Calculated properties

* O-site N with added H close to the a-Al2O3/a-InGaZnO4 interface, depth in a-InGaZnO4 = 6.6 Å, relative to interface 2: TASK (remark: one site in one model; a metastable level in HSE06; the glass itself may hold the carrier; the passivant doesn't stay bonded at the defect; includes a wider rearrangement of the stack; an unsure charge correction; the same calculation in HSE06 missed its lab check) ε(+5/+4) − E_VBM, a-InGaZnO4 0.43 eV, ε(+4/+3) − E_VBM, a-InGaZnO4 1.92 eV
* oxidative attack of aqueous H2O2, together with NH3, on the Ge–Si bond of the SiGe model cluster GeH2(OH)-SiH3, stepwise oxidation by 1 molar preassociated etchant with 3 added explicit waters: ωB97M-V/SMD//B3LYP-D4 (remark: this method missed its lab check; ωB97M-V's barriers for Ge and SiGe are far above those from measured etch rates) free energy of activation ΔG_act (25 °C, max. rise from reactants or any prior minimum) 70.2 kJ mol⁻¹, log₁₀(k_TST/s⁻¹) per bond (25 °C, [preassociated etchant] = 1 M) 0.5
* amorphous InGaZnO_x (In/Ga/Zn molar ratio 1/3/6), O atom (bonded to 3 Ga; 3.63 Å from the defect) at an O vacancy holding one H (charge -1; as H on metal; the missing O was bonded to 1 In, 1 Ga and 2 Zn; nearest metals Zn at 1.6 Å, Zn at 1.8 Å, Ga at 2.2 Å, In at 2.3 Å and Zn at 2.6 Å): DFT (r2SCAN) (remark: such values missed their lab check; a learned potential made the glass; it may ionize in a larger cell; metals trap two of the electrons, and in HSE06 such forms are almost never as stable as charge +1) ¹⁷O C_Q 4.70 MHz, quadrupolar asymmetry parameter ηQ 0.73
* bare hexagonal La2O3(0001), surface O atom (bonded to 4 La; 0.8 Å below the adsorbate-free surface's top heavy atom) beside intact adsorbed acetic acid, coverage 0.83 per nm²: HSE06 ΔSCF on r²SCAN+rVV10 geometries (remark: its lab check passed, but had no case like this; at best metastable, as a reacted form is lower; a little less sure, as it converged slowly) BE(O 1s) relative to E_vac of the surface prior to adsorption (single-line experimental calibration) 533.01 eV
* am-In2O3, In atom (bonded to 6 O; 3.76 Å from the defect) at an O vacancy holding two H (charge +2; as one H on metal and a hydroxyl; the missing O was bonded to 4 In; nearest metals In at 2.1 Å, In at 2.1 Å, In at 2.4 Å, In at 2.6 Å and In at 3.5 Å): DFT (r2SCAN) (remark: not checked against measurements; a learned potential made the glass; without the cell's charged background, about 0.2 eV higher per unit of positive charge; with the core hole its sign may differ) In 1s binding energy shift in the initial-state approximation, relative to the In mean in the pristine film 0.21 eV, initial-state In 1s core-level binding energy shift relative to the same atom in the defect-free structure 0.14 eV
* amorphous Ga-Zn-O with Ga:Zn = 1:1, O atom (bonded to 1 Ga and 3 Zn; 3.25 Å from the defect) at an O vacancy holding one H (charge +1; as H on metal; the missing O was bonded to 2 Ga and 1 Zn; nearest metals Zn at 1.9 Å, Ga at 2.0 Å, Ga at 3.1 Å, Zn at 3.3 Å and Zn at 3.5 Å): HSE06 on r²SCAN geometries (remark: such values missed their lab check; a learned potential made the glass) ¹⁷O C_Q 2.71 MHz
* scandium-doped HfO2, monoclinic P21/c polymorph, 6.25% cation-site substitution, 1.56% of O sites vacant as compensation, in-plane cell vectors of the polar phase's (001) plane scaled by +3% biaxial strain, own orientation of lowest energy, one special quasi-random Hf30Sc2O63 cell: DFT (r2SCAN) (remark: not checked against measurements) relative energy with respect to the ferroelectric Pca2_1 film -125.4 meV per formula unit
* reaction MoCp(CO)2(NO)* → Mo(CO)2(NO)* + (Cp)* on Mo(321) precovered with 10.8 H per nm², in-plane cell area 1.67 nm²: optB88-vdW//rev-vdW-DF2 (remark: the same calculation in rev-vdW-DF2 missed its lab check on clean surfaces' barriers; the barrier may be far too high, as the path may not begin at the reactant's lowest pose; only an estimate, as no saddle converged; the clean surface's value is doubtful) ETS(covered) − ETS(clean), both relative to the gas phase 3.10 eV
* gallium nitride (space group P6_3mc, no. 186), Ga-site Be at a full basal ⟨a⟩ screw dislocation, Burgers vector 1/3⟨11-20⟩, line along ⟨11-20⟩, core structure: shuffle set, in the middle of a six-membered ring, one defect per 12.7 Å of line: DFT (r2SCAN) d_min(Be–X) in bulk, X = any neighboring atom, charge state -1 1.82 Å, Löwdin atomic charge on Be in the bulk (q = -1) 1.56 e
* tetragonal P42/nmc phase of HfO2 with sulfur on 1.56% of the anion sites, relaxed lattice, Hf32O63S simulation cell: DFT (LDA) (remark: not checked against measurements; the tetragonal cell is distorted, and is tetragonal only on average; the cell is held, and may deform if free) mean high-frequency relative permittivity 5.24
* hydroxylated monoclinic HfO2(-111) surface (2.3 terminal OH/nm², 2.3 bridging OH/nm²), C atom (bonded to 3 H and Hf) of intact adsorbed HfCp2Me2, θ = 0.76 nm⁻²: HSE06 ΔSCF on r²SCAN+rVV10 geometries (remark: its lab check passed, but had no case like this) BE(C 1s) relative to E_vac of the surface prior to adsorption (single-line experimental calibration) 288.32 eV
* polar o-phase (Pca21) Hf0.5Zr0.5O2 (001) film with 6 layers of metal ions and vacuum on both sides, P along c, Hf and Zr in alternate planes, 1×2 periodicity, 2 OH⁻ on the positive polar surface and 2 H⁺ on the negative polar surface, doping 2 Ga_Hf and 1 V_O per 53 Å², dopant sites in the top cation layer of the negative polar surface: r²SCAN on r²SCAN+rVV10 geometries (remark: the same calculation in r2SCAN+rVV10 missed its lab check; includes a lasting rearrangement of the host; the doped film is only metastable with the dopants in the middle; includes a lasting rearrangement of the host with the dopants in the middle; includes a rearrangement of a face with the dopants in the middle) E_seg(Ga) vs. slab center, negative means segregation is favored -0.774 eV per Ga
* alpha-tin monoxide (space group P4/nmm, no. 129), indium atom occupying a tin lattice site complexed with an yttrium atom occupying a tin lattice site, charge 0, atom: Y with 4 O at 2.21 to 2.22 Å, part of the defect: PBEsol ΔSCF on r²SCAN geometries (remark: such values missed their lab check, which had only other elements; less sure, as charge may have moved towards the hole) Y 3d XPS chemical shift vs. Y on the Sn site (q = +1) -0.27 eV
* clean Ir(111), ordered monolayer of the thiol C12H10S (R-SH → RS* + ½ H2, R = biphenyl-4-yl), 3.93 molecules/nm², 2 per cell: rev-vdW-DF2 (remark: this kind of calculation missed its lab check; such changes were mostly too negative) ΔWF upon coating -1.98 eV
* H penetration into Ru(10-11), inward hop of the weakest-bound adsorbed H (10.6 nm⁻², 7/cell) from its most stable surface site to the most stable site ≤2.15 Å under the surface, other adatoms remaining on top, no tunneling: BEEF-vdW + harmonic transition-state theory on rescaled rev-vdW-DF2 geometries and vibrations (remark: not checked against measurements; the saddle leads to a state with another adatom moved) log10 of the rate coefficient in 1/s at 200 °C -0.8, log10 of the rate coefficient in 1/s at 300 °C 1.6, log10 of the rate coefficient in 1/s at 400 °C 3.3
* Ge(100)-(2×1), with one H on each dimer atom, etch step (*Ge)2GeBr2 + Br(g) → (*Ge)GeBr3 + *Ge• (Br• breaking the Ge-Ge back bond; once the site has reacted with 1 HBr), 1.28 nm² cell: r²SCAN+rVV10 (remark: its electronic state is in doubt; the saddle covers only part of the step; without the halogen atom's spin-orbit coupling) ZPE correction to ETS (referenced to separated reactants) 0.00 eV
* Hf (space group P63/mmc), Mo on Hf's site at the I2 stacking fault on (0001): RPBE on r²SCAN geometries (remark: not checked against measurements; a lower structure may be missing) E_seg at the site nearest the fault plane, negative for binding -0.114 eV
* Si(100)-(2×1), with one Br on each dimer atom, one impact of a neutral 5 eV Cl atom, incident along the normal, on a line that passes 0.93 Å from Br 2.1 Å above the top and 0.70 Å from Si at the top, slab at 0 K, depths below the host's highest atom, negative above it: r²SCAN molecular dynamics (remark: one trajectory, not a mean) ΔPE at 279 fs 1.97 eV, ΔPE at 447 fs 1.56 eV
* sphalerite-type AlN with Sr and Si occupying 16.7% and 16.7% of the cation sublattice, respectively, cell and ions relaxed to zero stress, single Al32Sr8Si8N48 SQS cell: DFT (LDA) (remark: not checked against measurements) lattice constant a 4.485 Å
* gaseous RuMeCl, name: chloro(methyl)ruthenium: binary-encounter-Bethe (BEB) theory on G0W0 levels//ωB97X-D3(BJ) (remark: not checked against measurements; a ground state's spin is unsure) total electron ionization cross section at 70 eV 12.9 Å², total electron ionization cross section at 100 eV 12.4 Å², total electron ionization cross section at 200 eV 9.82 Å², total electron ionization cross section at 500 eV 5.76 Å², total electron ionization cross section at 1000 eV 3.49 Å²
* a free-standing (011) film of 8 cation layers cut from antipolar orthorhombic (Pbca) Hf0.5Zr0.5O2, indexed on a 10.0 × 5.2 × 5.1 Å cell, Hf and Zr in alternate planes, with 6 H2O taken up on each face per 73 Å² cell: one-shot HSE06 on r²SCAN+rVV10 orbitals and geometries (remark: not checked against measurements; some molecules are loosely bound and turn easily; sensitive to the arrangement of H; the k-mesh can miss a band edge) bulk-based electron affinity of the surface with the higher vacuum level 1.20 eV, electron affinity (EA) based on the bulk conduction band edge, on the side where the vacuum level is lower 1.08 eV
* fluorinated wurtzite ZnO(10-10) slab, 11.9 F per nm², O atom (bonded to Mo, and to Zn of the surface; one of 2 alike) of intact adsorbed MoO2Cl2, θ = 0.75 nm⁻²: HSE06 ΔSCF on r²SCAN+rVV10 geometries (remark: not checked against measurements; the surface is metastable, as it has a lower form; partly dissociated, with a bond stretched by over 18%; at best metastable, as a reacted form is lower; a bond of the surface opens) O 1s XPS chemical shift referenced to the O atom bonded to Mo in the free MoO2Cl2 molecule -0.68 eV
* hafnium carbide (space group Fm-3m, no. 225), V_C–Cl complex: DFT (r2SCAN) (remark: not checked against measurements) base-10 logarithm of the number of vacancies per host atom needed to bind half of the chlorine atoms at 100 °C -70.8, base-10 logarithm of the number of vacancies per host atom needed to bind half of the chlorine atoms at 400 °C -38.7, base-10 logarithm of the number of vacancies per host atom needed to bind half of the chlorine atoms at 800 °C -23.8
* Co interstitial in a-GeS2, q = 0, mean over supercells: PBEsol on r²SCAN geometries (remark: not checked against measurements; a learned potential made the glass; charge or spin leaves the guest in some cells; an electronic state is unsure; the guest binds to a flaw of the glass in some cells) Em (10 Å, from lowest-energy site) 1.90 eV